When gaseous Ge(SiCl3)Cl3 (name: trichloro(trichlorosilyl)germane) is calculated with G0W0@ωB97X-D3(BJ)//ωB97X-D3(BJ) (remark: not checked against measurements), the electron binding energy of occupied level 12, numbered downward from the highest with degenerate levels taken together is 25.2 eV, the electron binding energy of occupied level 13, numbered downward from the highest with degenerate levels taken together is 26.0 eV, the electron binding energy of occupied level 14, numbered downward from the highest with degenerate levels taken together is 26.4 eV and the electron binding energy of occupied level 15, numbered downward from the highest with degenerate levels taken together is 27.1 eV.